Simulation summary

Q: What does r2SCAN meta-GGA give for Hf2OsSi2 (P4/mbm)?
A: The formation energy from the elements is -0.89 eV per atom.